Simulation summary

1. GaAl7N8 [Cm], Pt on Ga's site, an ordered alloy: DFT-HSE06 distance from the Pt atom to its nearest neighbour, N (charge +2) 1.97 Å, displacement of the Pt atom from the lattice site (charge +2) 0.16 Å, distance from the Pt atom to its nearest neighbour, N (charge +1) 2.01 Å, displacement of the Pt atom from the lattice site (charge +1) 0.10 Å, distance from the Pt atom to its nearest neighbour, N (charge 0) 2.08 Å, displacement of the Pt atom from the lattice site (charge 0) 0.03 Å